At the r2SCAN+SOC level, CsMg4Bi3 [P4/mmm] shows a formation enthalpy of -0.47 eV per atom. At the r2SCAN meta-GGA level, Zn₂Ge₂P₃Sb [C2] (-2.4% uniaxial strain along [010]) shows a min. optical phonon freq. at Γ (imag. as negative) of 81.94 cm⁻¹. At the rVV10 level, V₄SeS₇ [R3m] shows a V/N of 18.4 Å3/atom. According to r2SCAN meta-GGA, Fr2MoAuI6 [Fm-3m] has a largest single-site spin moment (m_max) of 2.600 μ_B. According to r2SCAN+rVV10, LuNi4Ge [F-43m] has a calculated E_gap of 0.00 eV. At the DFT (PBEsol) level, Ga₄In₃P₆As [R3m] (+1.5% biaxial strain in the (0001) plane) shows a min. optical phonon freq. at Γ (imag. as negative) of 34.51 cm⁻¹. According to SevenNet-l3i5 (machine-learned potential), NbLuS₄ [C2/c] has a formation enthalpy of -1.25 eV per atom. At the rev-vdW-DF2 level, Cu2As [P4/nmm] (remark: doubtful: it includes the strain energy of another functional's geometry) shows a formation enthalpy of 0.03 eV per atom. At the rev-vdW-DF2 level, GaTiPt [P6₃/mmc] (remark: doubtful: it includes the strain energy of another functional's geometry) shows a formation enthalpy of -0.50 eV per atom. According to DFT-LDA, NbRb₃SeTe₃ [R3m] (-2.4% biaxial strain in the (0001) plane) has a strain energy per atom of 3.626 meV/atom and an average of the two in-plane principal stresses (tension taken as positive) of -0.589 GPa. At the r2SCAN meta-GGA level, Sr3Ca3GeO8 [C2/m] (+1.5% biaxial strain in the (001) plane) (remark: without LO-TO splitting) shows an ω_max(Γ) of 531 cm⁻¹. At the PET-OMat-S (machine-learned potential) level, PdPt₃Y₄ [P4/mmm] (remark: without LO-TO splitting) shows an ω_max(Γ) of 195 cm⁻¹. According to r2SCAN+SOC, CuRuY [Imma] has a DOS near EF (about ±0.2 eV) of 0.587 states/eV per atom. At the PET-OMAD-S (machine-learned potential) level, HfZrN₂ [R3̄m] shows a V/N of 11.6 Å3/atom. At the DFT (PBEsol) level, Pt₈TaHf₃ [Immm] shows an aggregate shear-wave velocity VS of 1.875 km s⁻¹ and a Debye temperature ΘD from the average sound velocity of 246.5 K. According to optB88-vdW, LiCsTe [P4/nmm] has a reciprocal of the direction-averaged inverse hole effective mass of 0.730 mₑ. At the G0W0+BSE level, PbCl₄ [C2/c] (at 1.5 GPa) shows a binding energy of the lowest zero-momentum exciton of 0.858 eV, a lowest dipole-allowed exciton energy of 3.043 eV and a RI at 589 nm (incl. excitons) of 2.050. At the vdW-DF3-opt2 level, SnHgAu₂SeTe₃ [Cm] (remark: doubtful: the cells may differ in a second way, such as a distortion that only some of them made, so their differences needn't come from the stated change) shows a DOS near EF (about ±0.2 eV) of 0.102 states/eV per atom. According to PET-OMAD-S (machine-learned potential), Pb2Hg4Se3S3 [P1] (+2% biaxial strain in the (001) plane) has a strain energy per atom of 0.763 meV/atom and an average of the two in-plane principal stresses (tension taken as positive) of 0.198 GPa. At the MACE-MPA-0 (machine-learned potential) level, Y₃Sb₂S [P3̄m1] (remark: without LO-TO splitting) shows an ω_max(Γ) of 207 cm⁻¹. At the r2SCAN meta-GGA level, ThNBr [P4/nmm] shows a calculated E_gap of 3.01 eV. At the PET-OMAD-S+D3(BJ) (machine-learned potential) level, Hg₂Be₂STe₃ [Pmm2] shows a min. optical phonon freq. at Γ (imag. as negative) of -29.48 cm⁻¹. At the r2SCAN meta-GGA level, MnLaSbO₆ [P312] shows a V/N of 13.2 Å3/atom. At the HSE06 hybrid DFT level, SnI₂ [R3̄m] (on the lattice of PbI2) shows a calculated E_gap of 2.45 eV. Measurements on unstrained SnI2 (C2/m) find a band gap of 2.4 eV.